DFT results

formula  symmetry  system  method  remark  result
S in place of one Mo atom 4.4 Å below the Mo(110) surface  -  -  RPBE on rescaled rev-vdW-DF2 geometries  the same calculation in rev-vdW-DF2 missed its lab check on pure metals  substitution energy ΔE_sub (S reservoir: H2S gas minus H2, Mo reservoir: solid Mo) 1.65 eV
a-InGaZnO4 surface, OH coverage 6.9 nm⁻²  -  reaction O-SiH3* + H2O → O-SiH2(OH)* + H2 (co-reactant's ligand exchange; following O-H* + SiH3(NiPr2) → O-SiH3* + HNiPr2; the grafted Si is bonded to one O of the surface), 1.16 nm² surface cell  ωB97M-V//r²SCAN+rVV10  r2SCAN+rVV10 missed its lab check on barriers; a higher saddle may lie on the way; one patch of a glass that a learned potential made; the barrier may be largely the molecule's release from another site  activation barrier from the adsorbed state 1.59 eV; relative energy of the transition state (zero = separated reactants) 0.58 eV; ΔE‡_rev (adsorbed products) 1.86 eV
monoclinic Ga2O3  -  carbon substituting for oxygen next to tin substituting for gallium, charge -1, at a 4-fold site of O and a 6-fold site of Ga, C1 symmetry, atom: the defect's C, with 3 Ga and 1 Sn as neighbours  r2SCAN  -  highest local vibrational mode (LVM) frequency with only this atom allowed to move 881 cm-1; middle principal Einstein frequency of the atom with the rest of the lattice held fixed 722 cm-1; single-atom vibrational frequency in the softest direction with all other atoms frozen 679 cm-1
SiCl4 adsorbate on a clean TiN(100) substrate  -  coverage 0.86 per nm², reacted: split into SiCl3 (on Ti) and Cl (on Ti), 1 Si-Cl bond opened  rev-vdW-DF2  the same calculation in r2SCAN+rVV10 missed its lab check; other products may be lower  energy change on reactive adsorption of the gas-phase molecule (negative if exothermic) -2.37 eV
gas-phase dissociation HfI(NMe2)⁺ → HfI⁺ + NMe2  -  -  ωB97M-V//ωB97X-D3(BJ)  not checked against measurements; spin-contaminated  ΔE_diss(0 K) 4.38 eV
H-covered Si(001)-2×1, with its top three layers of Ge  -  reaction H* + H* → H2(g) (recombinative desorption) at neighbouring atoms of two dimers in one row (Ge-H and Ge-H), 2.36 nm² surface cell  r²SCAN+rVV10  this method missed its lab check on barriers; no saddle was found  E_a 1.69 eV
Ag adatom on Cu(111)  -  -  r²SCAN+rVV10  this method missed its lab check on metal adatoms  adatom adsorption energy, E_ads = E(slab+atom) − E(slab) − E(atom) -2.726 eV
interstitial F in a stack of amorphous HfO2 between Pt(111) electrodes  -  1.9 Å from the electrode's outer plane at interface 1, 9.9×10¹³ per cm²  PBEsol  one site in one model; only metastable here; only its sign was checked against measurements  change in electron barrier height, ΔΦ_B,n (positive = higher EWF) 0.06 eV
the (11-21) twin boundary in WC-type WC  -  -  r2SCAN  -  shortest C–C interatomic distance 2.44 Å; minimum C-W distance 2.09 Å; shortest W–W interatomic distance 2.81 Å
α-quartz SiO2  P3221  N on O's site next to interstitial H, charge +1, spin 1/2, about C1 symmetry, nucleus: Si with 3 O at 1.58 to 1.59 Å and 1 N at 1.80 Å, 1.8 Å from the atom with the most spin, mean of 2 alike  DD-PBE0 on HSE06 geometries  the isotropic part lacks core polarization  ²⁹Si isotropic hf coupling (A_xx + A_yy + A_zz)/3 32.6 MHz; axial spin-dipolar term b of the ²⁹Si A-tensor (A∥ = a_iso + 2b) 0.46 MHz
polar o-Hf0.5Zr0.5O2 with 6.25% of the cations replaced by Sn  -  (111) thin film under 0% biaxial strain, one quasirandom Hf15Zr15Sn2O64 supercell  PBEsol  not checked against measurements  one third of the trace of the static dielectric tensor at fixed strain 24.1; κ along the surface normal of the film (static, fixed strain) 23.7; average high-frequency dielectric constant ε_∞ 5.32; long-axis (a) static dielectric constant, strain-clamped 20.9; static dielectric constant along b at fixed strain 26.2; clamped static relative permittivity along the polar axis c 25.2
gas-phase reaction Zr(NMe2)3(OMe) → Zr(NMe2)2(OMe) + NMe2  -  -  ωB97M-V//PBE0-D3(BJ)  not checked against measurements  BDE_298 364.6 kJ/mol; G(products) − G(reactants) at 298 K and 1 bar 308 kJ/mol; G(products) − G(reactants) at 500 K and 1 bar 268 kJ/mol; G(products) − G(reactants) at 700 K and 1 bar 229 kJ/mol
Si  -  substitutional tin next to hydrogen in an interstitial position, net magnetization 0 μB (q = +1), 1 μB (q = 0), metastable geometry for q = 0  DD-r²SCAN  one charge is never the lowest (negative U)  trap level E_t − E_v (+1/0) 1.01 eV; trap depth E_c − E_t (+1/0) 0.14 eV
clean (110) facet of W  -  reaction Ru(tmm)(CO)3 → Ru(tmm)(CO)2* + CO* (Ru(tmm)(CO)3 = tricarbonyl(trimethylenemethane)ruthenium) at a full inhibitor layer of pyridine (bound by pyridine → C5H4N* + ½ H2; 4.7 per nm²), A = 1.48 nm², P = 10 Pa  transition-state theory on rev-vdW-DF2//r²SCAN+rVV10  not checked against measurements; a higher saddle may lie on the way; an unconfirmed saddle; the inhibitors move aside, over an unknown barrier; with estimated vibrations  log10 of the net rate per site in s⁻¹ at 150 °C, ignoring competing reactions -29.4; log10 of the net rate per site in s⁻¹ at 250 °C, ignoring competing reactions -24.4; log10 of the net rate per site in s⁻¹ at 350 °C, ignoring competing reactions -21.0
TiSi2  Fddd, No. 70  dissolved In, Δμ_i ≤ 0 and vacancy E_f ≥ 0 as the only bounds on the rich limits, no limits from other compounds  optB86b-vdW on r²SCAN geometries  not checked against measurements  equilibrium activation energy for diffusion by the interstitial mechanism, relative to its most stable site (Ti-rich limit) 4.39 eV; equilibrium activation energy for diffusion by the interstitial mechanism, relative to its most stable site (Si-rich limit) 3.56 eV
the intermediate in the aqueous cleavage of the Ge-F bond of Ge(OH)3-F by HCl  -  3 further explicit waters, etchant at 1 mol/L, its parts already together, associative path; at this point: adduct  B3LYP-D4/C-PCM  -  length of the Ge–F bond to the leaving group 1.843 Å; new Ge–Cl bond length 2.379 Å; bond angle between the newly attached and departing groups 179 °
uncovered (111) face of iridium  -  reacted SiH4 (split into SiH (on Ir) and 3 × H (on Ir)), θ = 0.98 nm⁻²  r²SCAN on r²SCAN+rVV10 geometries  other products may be lower  work function Φ of the adsorbate/substrate system 4.95 eV
180° domain wall on (110) in polar orthorhombic (Pca21) HfO2  -  a twin that exchanges a and b, by the operation (b,a,-c)  r²SCAN+rVV10  -  mean bond distance around Hf atoms in the domain interior 2.143 Å; mean bond length of Hf at the wall 2.146 Å; average bond distance around Hf in the transition state of domain-wall migration 2.165 Å
Ir4/Ru(0001)  -  lowest-energy 3D or upright configuration  r²SCAN+rVV10  -  closest Ir···Ir contact within the cluster 2.47 Å; distance to the nearest surface Ru atom 2.48 Å; sum of the Bader charges of the cluster atoms -0.70 e; net spin magnetization of the cluster by Hirshfeld partitioning 0.0 μ_B; adhesion energy relative to the free cluster frozen in its supported geometry (positive = bound) 13.52 eV
AlScAg2  Fm-3m, No. 225  -  r2SCAN  not checked against measurements  Sc s contribution to the projected density of states at the Fermi level 1 %; percentage Sc p character of the projected density of states at the Fermi level 1 %; Sc-d fraction of the projected DOS at the Fermi energy 54 %; Al s contribution to the projected density of states at the Fermi level 1 %; percentage Al p character of the projected density of states at the Fermi level 22 %; Ag s contribution to the projected density of states at the Fermi level 5 %
clean copper (111) versus OH-terminated amorphous HfO2 (6.7 OH/nm²)  -  initial uptake of HfI4 after the inhibitor (dimethylamino)trimethylsilane (100 Pa; a layer with a one-molecule gap in each cell wherever it stays), precursor pressure of 10 Pa  transition-state theory on r²SCAN+rVV10 (no better than guessing on published processes)  this method missed its lab check on sticking probabilities; first steps on ideal surfaces, not a film's selectivity; one patch of a glass that a learned potential made; this approach missed its lab check on selectivity; uptake on Cu(111) may be too high; uptake on HfO2 is rough  log10 of the Cu(111)/HfO2 uptake rate ratio at 150 °C 0.7; log10 of the Cu(111)/HfO2 uptake rate ratio at 250 °C 1.6
SiH3Cl adsorbed on Ni/Si-terminated NiSi(111) precovered with 1.9 (Cp) per nm²  -  1.54 nm² cell  rev-vdW-DF2  this method missed its lab check on clean surfaces; an adsorbed state may be short-lived  adsorption energy, with more negative values meaning stronger binding -0.44 eV
hydroxylated wurtzite ZnO(0001), with 5.6 bridging OH per nm², after replacing 5.5 OH per nm² by Br  -  reaction OH(surface) + 1/2 Br2(g) → Br(surface) + 1/2 O2(g) + 1/2 H2(g), 1.08 nm² cell  r²SCAN+rVV10  not checked against measurements; the polar slab has an unscreened field  cumulative average reaction energy up to this coverage, starting from zero 0.83 eV
O-vacancy defect near the interface of an amorphous HfO2 film on amorphous InGaZnO4  -  6.3 Å from interface 1 in a-InGaZnO4, coordinated by 2 Ga and 1 In, E_F at the a-InGaZnO4 VBM, chemical potential referenced to O2 molecules  HSE06  one site in one model; a nearby site is lower; a lower state of another sort isn't counted; not converged with the cell's size; a lower structure may be missing; not checked against measurements  formation energy, charge state +2 -1.16 eV
a-InGaZnO (In:Ga:Zn = 4:2:3)  -  Zn atom (bonded to 4 O; 3.32 Å from the defect) at an O vacancy (charge 0; the missing O was bonded to 3 In and 1 Zn; nearest metals Zn at 1.8 Å, In at 2.1 Å, In at 2.6 Å, In at 2.7 Å and Ga at 3.1 Å)  HSE06 on r²SCAN geometries  such values missed their lab check; a learned potential made the glass  QCC C_Q for Zn-67 -15.7 MHz
adsorbed atomic H on Al-terminated RuAl(100)  -  -  r²SCAN+rVV10//rev-vdW-DF2  the same calculation in rev-vdW-DF2 missed its lab check  reaction energy of formation from gaseous H2 -0.10 eV
4H-SiC  P63mc, No. 186  oxygen substituting for carbon, 4H polytype, charge +1, spin 1/2, on the hexagonal site of C, about Cs symmetry, nucleus: Si with 3 C at 1.85 Å, with the most spin  r²SCAN on HSE06 geometries  -  spin-up minus spin-down electron count in the atom's Voronoi cell 0.445 electrons
the gas-phase reaction SiCl3(SH) → SiCl3 + SH  -  -  a collision-limit estimate on ωB97M-V//PBE0-D3(BJ)  not checked against measurements  log10 of an upper bound on the high-pressure rate constant in s⁻¹ at 200 °C -24.0; log10 of an upper bound on the high-pressure rate constant in s⁻¹ at 300 °C -16.8; log10 of an upper bound on the high-pressure rate constant in s⁻¹ at 400 °C -11.7
β-Mo2N(001) surface reaction MoO(OH)Cl2(ad) + H(ad) → MoOCl2(ad) + H2O(ad) (Mo/N termination)  -  -  RPBE//rev-vdW-DF2  this method puts whole depositions too far uphill  reaction energy relative to isolated adsorbed species, without coadsorbate interactions 1.31 eV
gas-phase dissociative ionization e⁻ + SiCpH3 → SiH3⁺ + Cp + 2 e⁻  -  -  ωB97M-V//ωB97X-D3(BJ)  not checked against measurements  thermochemical onset at 0 K 10.98 eV
clean ruthenium (0001) versus OH-terminated amorphous SiO2 (4.1 OH/nm²)  -  initial uptake of bis(2,4-dimethylpentadienyl)ruthenium after the inhibitor (dimethylamino)trimethylsilane (100 Pa; a layer with a one-molecule gap in each cell wherever it stays), precursor pressure of 10 Pa  transition-state theory on optB88-vdW//r²SCAN+rVV10 (no better than guessing on published processes)  r2SCAN+rVV10 missed its lab check on sticking probabilities; first steps on ideal surfaces, not a film's selectivity; one patch of a glass that a learned potential made; the slab has a lower form; this approach missed its lab check on selectivity; uptake on Ru(0001) may be too high; uptake on SiO2 may be too high  log10 of the Ru(0001)/SiO2 uptake rate ratio at 150 °C 9.2; log10 of the Ru(0001)/SiO2 uptake rate ratio at 250 °C 8.4
splitting of a free TaCl2 molecule into neutral TaCl and Cl fragments  -  -  PBE0-D3(BJ)//ωB97X-D3(BJ)  not checked against measurements; includes a large, rough spin-orbit shift; a ground state's spin is unsure  bond dissociation energy D_0 5.28 eV